- L12 VRh3(110)/cubic BaF2(111) interface: r2SCAN+rVV10 (remark: this method failed a lab check: work of separation) work of separation 1.06 J/m²
- film of TiN(001) on Ca-ended CaTiO3(010): r2SCAN+rVV10 (remark: this method failed a lab check: a work of adhesion's change between two substrates) work of separation 1.06 J/m², work of adhesion (at most twice the metal's surface energy) 1.06 J/m², contact angle 114 degrees